Computed values

| Formula | Symmetry | System | Theory | Remark | Result | measured |
|---|---|---|---|---|---|---|
| monoclinic SnCdSbP | Cc | - | HSE06 hybrid DFT | - | calculated band gap 0.59 eV | - |
| tetragonal NbGdO4 | - | - | r2SCAN meta-GGA | - | formation energy -3.41 eV per atom | - |
| melilite-type MnBa2Ge2O7 | - | - | HSE06 hybrid DFT | - | formation energy -2.33 eV per atom | - |
| orthorhombic Ni3Fe5 | Cmmm | - | r2SCAN meta-GGA | - | largest atomic moment 2.96 μB; magnetisation 2.07 T; size of the spin polarisation at Fermi level 50 %; lead of parallel spins over the best other order 100 meV per magnetic atom | Fe0.625Ni0.375 (alloy): saturation moment per atom = 1.914 μB (2 K, mean moment, mainly fcc) |
| orthorhombic Sn2CuY3 | Pnma | (201) surface | r2SCAN+rVV10 | - | work function 3.75 eV | - |
| triclinic Mg7Ag24CaF48 | P-1 | - | r2SCAN meta-GGA | the magnetic order is undecided | net magnetic moment 0.10 μB per atom | - |
| stannite-type ZnCu2GeTe4 | - | - | HSE06 hybrid DFT | - | calculated band gap 0.50 eV | - |
| orthorhombic AlIrSc | Pnma | (011) surface | r2SCAN meta-GGA | - | work function 2.87 eV | - |
| Sr2SiTe2Se2 | P21/m | - | r2SCAN meta-GGA | - | electronic permittivity by r2SCAN 5.92 | - |
| wurtzite-derived orthorhombic SnZnN2 | Pna21 | - | r2SCAN+rVV10 | - | density 6.58 g/cm³; energy above competing phases -104 meV/atom; cohesive energy 3.81 eV/atom | - |
| monoclinic Sn4Au2Pt | C2/m | (40-1) surface | RPBE | - | work function 4.16 eV | - |
| cubic AgAc | Pm-3m | (110) surface | r2SCAN meta-GGA | - | surface energy 0.75 J/m² | - |